Ba3PbTe4 (Pmmm) was studied in r2SCAN+rVV10, where its mean electron mass equals 0.22 m_e.